Simulation summary

According to PBE, the (100) TiSrBaO4 surface (space group I4mm) (d_slab = 9.8 Å) has an electron affinity of 2.0 eV.
According to PBE+D3(BJ), the (11-20) surface of HgZnSe2 (space group P3m1) (6.3 Å film) has an electron affinity of 4.3 eV.
At the PBEsol level, a (100) slab of stishovite (SiO2) (space group P42/mnm) (d_slab = 18.9 Å) shows an electron affinity of 4.0 eV. Measurements on SiO2 (amorphous) find an electron affinity of 0.9 eV (300 K, approximate).
According to PBEsol, the (11-20) AlGa2In2P5 surface (space group R3m) (d_slab = 7.9 Å) has an electron affinity of 4.2 eV.
According to r2SCAN, the (110) zincblende AlN surface (d_slab = 9.3 Å) has an electron affinity of 2.9 eV. Experimentally, AlN (P63mc) has an electron affinity of 1.9 eV.
At the PBEsol level, the (11-20) HgCd2SeTe2 surface (space group P3m1) (d_slab = 6.7 Å) shows an electron affinity of 4.1 eV.
According to HSE06@PBE, the (110) KRbCl2 surface (space group P4/mmm) (d_slab = 19.7 Å) has an electron affinity of 1.1 eV.
According to HSE06+D3(BJ), the (100) TiZrO4 surface (space group Pmn21) (d_slab = 3.9 Å) has an electron affinity of 2.7 eV.
According to rev-vdW-DF2, a sheet of PtSnSe4 (space group P2/c) (2-layer) has an electron affinity of 5.0 eV.
According to r2SCAN+rVV10, the (11-20) surface of In3Al2As5 (space group R3m) (6.3 Å film) has an electron affinity of 4.6 eV.
According to PBEsol, I substituting for Cl (I(Cl)) in a sheet of ZrNCl (1 of 8 replaced) (remark: doubtful) has an electron affinity of 4.6 eV.
According to rev-vdW-DF2, a sheet of SnGeBi4Te8 (space group C2/m) (2-layer) has an electron affinity of 4.5 eV.